First-principles data

## Cu$_{3}$CdZn$_{2}$S$_{6}$ (space group P3m1)
DFT (r2SCAN) results
E$_{form}$: -0.56 eV atom⁻¹

## TiPb$_{2}$S$_{3}$Se$_{3}$ (space group P3m1)
vdW-DF-cx results
remark: doubtful: it includes the strain energy of another functional's geometry
E$_{form}$: -0.42 eV atom⁻¹

## InCu2Ga3O6 (space group C2/m)
N12 results
E$_{form}$: -1.32 eV atom⁻¹

## Sc$_{2}$NbZn (space group P4/mmm)
r²SCAN+rVV10 results
remark: doubtful: it includes the strain energy of another functional's geometry
E$_{form}$: -0.13 eV atom⁻¹